Calculated properties

With r2SCAN meta-GGA, we obtain for a Zn atom (bonded to 4 O; 2.64 Å from the defect) at interstitial H (charge -1; as a hydroxyl; nearest metals Ga at 2.4 Å, Ga at 2.6 Å, Zn at 2.6 Å, Zn at 2.8 Å and Zn at 3.0 Å) in amorphous Ga-Zn-O with Ga:Zn = 1:2 (remark: not checked against measurements; a learned potential made the glass; metals trap two of the electrons, and in HSE06 such forms are almost never as stable as charge +1; without the cell's charged background, about 0.2 eV higher per unit of positive charge; with the core hole its sign may differ) a Zn 1s XPS binding energy shift (initial-state approximation) referenced to the mean of all Zn sites in the defect-free film of -0.10 eV and an initial-state ΔBE(Zn 1s) vs. the same atom without the defect of -0.08 eV.